Simulation summary

Formula, Symmetry, Case, Method, Index of refraction n(λ → ∞) at the independent-particle level, Long-wavelength birefringence in the independent-particle approximation
cadmium sulfate, No. 63, "gap: HSE06, wavelength: 589, thickness: 500", "r2SCAN with independent particles and HSE06's gap, at long wavelengths", 1.71, 0.017